r2SCAN+rVV10 predicts that a single Ru adatom on Cu(111) with Au in a quarter of its top layer (remark: the added element's arrangement is assumed) has a d_min(adatom–Cu) at the saddle point of the lowest-energy hopping path of 2.30 Å, an adatom z coordinate at the saddle point of the easiest hop, with the clean surface's topmost atom at z = 0 of 1.71 Å, a net atomic charge from Bader analysis at the saddle of the easiest hop of 0.25 e and a size of the adatom's Hirshfeld spin moment at the activated state of the easiest hop of 2.66 μ_B.